Simulation summary

Li2TiTeO6 (Pnn2) by r2SCAN+rVV10 -> net spin moment 0.00 Bohr magnetons per atom
CaIr2Ge2 (I4/mmm) by r2SCAN -> formation energy per atom -0.74 eV per atom